Ba2TiVO6 (space group Fm-3m) by DFT (r2SCAN) => magnetic moment per atom 0.10 μB/atom
Sc5Cl8 (space group C2/m) by DFT (r2SCAN) => magnetic moment per atom 0.00 μB/atom
KLi2Be3P3 (space group P6_3/mmc) by r2SCAN+rVV10 => magnetic moment per atom 0.00 μB/atom
Sc2Rh5BeB2 (space group P4/mbm) by DFT-PBE => magnetic moment per atom 0.00 μB/atom
Hf6Re (space group P6_3/mmc) by DFT (r2SCAN) => magnetic moment per atom 0.00 μB/atom
In3GaBr4 (space group Pmm2) by r2SCAN+rVV10 => magnetic moment per atom 0.00 μB/atom
Cs2CrO4 (space group Cmc2_1) by DFT (r2SCAN) => magnetic moment per atom 0.00 μB/atom
AgMnF5 (space group C2/c) by r2SCAN+U => magnetic moment per atom 0.43 μB/atom